Calculated properties

Crystal	System	Method	Remark	Calculated zone-center energy gap in a periodic sheet of 72 atoms [eV]
lone Se atom on monolayer h-BN (free-standing) with an SW (5-7-7-5) defect	at the saddle point for crossing the sheet, with one of the relaxed defect's two inequivalent sides defined as upper	HSE06-D3(BJ) on r2SCAN+rVV10 geometries	bonds of the sheet break open; new bonds form within the sheet; the atom heals the defect	4.92